Calculated properties

Crystal & Space group & System & Functional & Remark & Result \\
\hline
first intermediate in the aqueous cleavage of the Ge-Ge bond of Ge(GeH3)F2-GeH3 (a cluster model of germanium) by OH⁻ & - & 3 further explicit waters, etchant at 1 mol/L, associative path; at this point: adduct & B3LYP-D4/C-PCM & - & r(Ge–Ge_leaving) 2.445 Å; new Ge–O bond length 1.846 Å; angle between the newly formed bond and the leaving-group bond 115 ° \\
Σ3 (112)[1-10] symmetric tilt grain boundary in fluorite CoSi2 & - & - & r²SCAN & not checked against measurements & E_GB 0.712 J/m²; areal excess volume 0.14 Å \\
Ru & P63/mmc & P interstitial (P_i), lowest-energy site, P coordinated by 6 Ru & r²SCAN & rough, from a coarse k-mesh & V_rel 18.5 Å3 \\
C-type Y2O3 & - & substitutional In impurity at the Y site (InY), site 8a, first coordination shell 6 × O, average site–O distance 2.28 Å & r²SCAN with HSE06 band edges & - & zero-phonon transition energy for hole capture by the q = -2 defect 4.45 eV; structural relaxation energy after a defect of charge -2 captures a hole 1.36 eV; mean phonon energy ħω for hole capture at q = -2 43 meV; S (Huang–Rhys, lower bound) for h⁺ capture at q = -2 31.6; classical energy barrier for hole capture by multiphonon emission at charge -2 1.76 eV; spectral width of the emission at T = 300 K (h⁺ capture, initial q = -2) 0.69 eV \\